Simulation summary

Crystal & Space group & System & Theory & Result \\
\hline
MgO & Fm-3m & N on O's site next to a vacancy of Mg, charge -2, spin 1/2, about C4v symmetry, nucleus: Mg with 5 O at 2.07 to 2.11 Å and 1 N at 2.10 Å, 2.1 Å from the atom with the most spin & DD-PBE0 on HSE06 geometries & ²⁵Mg quadrupolar coupling constant CQ 1.18 MHz; Voronoi spin population of the atom 0.058 electrons \\
alpha-quartz silicon(IV) oxide & - & complex of N on the O site and Mg on the Si site, charge -1, spin 1, about C1 symmetry, nucleus: Mg with 3 O at 1.84 to 1.86 Å and 1 N at 2.12 Å, part of the defect, 2.12 Å from the atom with the most spin & HSE & ²⁵Mg quadrupolar coupling constant CQ 22.0 MHz; EFG asymmetry parameter η 0.28; Voronoi spin population of the atom 0.003 electrons; s-projected spin magnetization within the atom's PAW sphere -0.001 electrons; p-projected spin magnetization within the atom's PAW sphere -0.001 electrons; d contribution to the site's PAW-sphere spin magnetisation 0.001 electrons \\